[vdW-DF3-opt2] HfZr₄In in Cmmm: calculated bandgap = 0.00 eV
[LDA] RhNi₇ in Fm3̄m, -1.6% biaxial strain in the (001) plane: calculated bandgap = 0.00 eV
[HSE06] Ba₄PtNi in C2/m: calculated bandgap = 0.00 eV
[r2SCAN] Mn₃Zn₁₁ in Immm, -3% biaxial strain in the (001) plane: calculated bandgap = 0.00 eV
[rSCAN] cubic perovskite strontium metasilicate, -1.5% biaxial strain in the (001) plane, other dimensions held: calculated bandgap = 4.10 eV
[AM05] MgIrCuZn in Pmmm: calculated bandgap = 0.00 eV
[HISS] WCo₅ in Cmmm (remark: doubtful: the cell isn't fully relaxed): calculated bandgap = 0.00 eV
[WC] BaSrCo₄P₈ in P4/mmm, +3% biaxial strain in the (001) plane: calculated bandgap = 0.00 eV
[HISS] NiTa₃Nb₂Ru₆ in P4mm: calculated bandgap = 0.00 eV
[HSE06] Sn₂Te₃ in R3̄m, +3.6% biaxial strain in the (0001) plane: calculated bandgap = 0.00 eV
[LAK] cubic perovskite strontium titanate, +1.5% shear strain between [001] and [110]: calculated bandgap = 2.36 eV [expt.: unstrained SrTiO3 (Pm-3m): band gap = 3.2 eV (bulk)]
[HSE06] Cd₃SnSi₂O₈ in C2/m, on the lattice of Mg3SnSi2O8: calculated bandgap = 2.67 eV